First-principles data

Formula, Case, Functional, Remark, QTAIM charge of the reacting W atom at the transition state [e], QTAIM charge of the reacting O atom at the transition state [e], QTAIM charge of the reacting Mo atom at the transition state [e], QTAIM charge of the reacting Cl atom at the transition state [e]
"native oxide of tungsten, modeled as amorphous WO₃ with 4.1 OH per nm²", "reaction MoOCl4 → MoOCl3* + Cl*, 1.46 nm² cell", r²SCAN+rVV10, one patch of a glass that a learned potential made, 3.03, -1.02, 2.51, -0.57